First-principles data

- indium gallium aluminum selenide In$_{2}$GaAlSe$_{6}$, 2D form: DFT-PBEsol electron effective mass m* 0.31 m₀
- AsB$_{4}$P$_{2}$Sb [#25]: DFT (LDA) electron effective mass m* 0.30 m₀
- Li$_{2}$CaSiO$_{4}$ (lithium calcium orthosilicate) [#121], pressurized to 5 GPa: DFT-PBE electron effective mass m* 0.50 m₀
- B$_{2}$CdHfO$_{6}$ [#148]: optB88-vdW electron effective mass m* 0.60 m₀
- Ge$_{3}$N$_{8}$SiZr$_{2}$ [#8]: GLLB-SC electron effective mass m* 0.19 m₀
- GeN$_{8}$Si$_{4}$Sn [#1], under uniaxial strain of +2.4% in the [100] direction, other dimensions fixed: DFT-PBEsol electron effective mass m* 0.33 m₀
- AgAuS [#63], ε$_{biax}$ = +0.75% in the (001) plane: DFT-PBEsol electron effective mass m* 0.11 m₀
- STeZn$_{2}$ [#156], ε$_{biax}$ = -2.25% in the (11$\bar{2}$0) plane: revPBE electron effective mass m* 0.17 m₀
- GaIn$_{3}$O$_{6}$ [#6], under uniaxial strain of +3% in the [100] direction, other dimensions fixed: optB88-vdW electron effective mass m* 0.14 m₀
- cubic strontium tin oxide [#221]: LAK electron effective mass m* 0.24 m₀
- Be2Cd2Se3Te [Pmm2]: GLLB-SC electron effective mass m* 0.16 m₀
- Sb$_{2}$S$_{3}$ (diantimony trisulfide), sheet, ε$_{biax}$ = -1.5% in plane: DFT-PBEsol electron effective mass m* 0.20 m₀
- ZrSSe, sheet, +2% biaxial strain in its plane: GFN1-xTB (tight binding) electron effective mass m* 1.21 m₀
- Cd$_{4}$HfO$_{8}$Sn [#10], pressurized to 2.5 GPa: DFT-PBE electron effective mass m* 0.18 m₀
- SnCdSe2, sheet, +3% uniaxial strain along a shortest lattice vector: r2SCAN+D3(BJ) electron effective mass m* 0.33 m₀
- GeO$_{4}$Si [#14], ε$_{biax}$ = +0.75% in the (001) plane: mBJ electron effective mass m* 0.40 m₀
- F$_{4}$KTl [#140]: DFT-PBE electron effective mass m* 0.72 m₀
- FeAsS [P21/c], +2% biaxial strain in the (100) plane, other dimensions held: DFT-PBEsol (remark: doubtful) electron effective mass m* 2.96 m₀
- rhombohedral potassium metaniobate [#160]: DFT-PBE (remark: doubtful) electron effective mass m* 1.06 m₀
- CdMgO$_{4}$Zn$_{2}$ [#156], under uniaxial strain of +2.25% in the [11$\bar{2}$0] direction, other dimensions fixed: DFT-PBEsol electron effective mass m* 0.14 m₀
- CaMgO$_{8}$Pt$_{3}$ [#160]: DFT-PBEsol electron effective mass m* 1.15 m₀
- LiO (dilithium peroxide) [#189]: DFT-PBEsol (remark: doubtful) electron effective mass m* 0.78 m₀
- AlCa$_{2}$O$_{6}$Ta [#87]: DFT-PBEsol electron effective mass m* 1.13 m₀
- LiNa$_{2}$S$_{3}$ [#38], ε$_{biax}$ = +1% in the (001) plane: DFT-PBEsol electron effective mass m* 0.34 m₀
- BiLiO$_{6}$Ti$_{2}$ [#146], (0001) plane strained biaxially by +2%, remaining dimensions unchanged: DFT-PBEsol (remark: doubtful) electron effective mass m* 0.95 m₀
- BiLi$_{5}$O [#216], pressurized to 8 GPa: PBE+D3(BJ) electron effective mass m* 0.11 m₀
- La$_{2}$O$_{2}$Se (lanthanum oxyselenide) [#164], under uniaxial strain of +2% in the [0001] direction, other dimensions fixed: DFT-PBE (remark: doubtful) electron effective mass m* 0.90 m₀
- W3MoO12 [Pmm2], -2.4% biaxial strain in the (001) plane: DFT-PBE (remark: doubtful) electron effective mass m* 0.25 m₀
- GaAlBN3 [P3m1]: PBE+D2 electron effective mass m* 0.45 m₀
- ScNbO$_{4}$ (scandium orthoniobate) [#115], cell parameters taken from YNbO$_{4}$: DFT-PBE (remark: doubtful) electron effective mass m* 0.62 m₀
- LiNaO$_{6}$Ta$_{2}$ [#155], +3% uniaxial strain parallel to [1$\bar{1}$00]: DFT-PBE (remark: doubtful) electron effective mass m* 0.55 m₀
- TiSiO$_{4}$ (titanium orthosilicate) [#216]: PW91 electron effective mass m* 3.89 m₀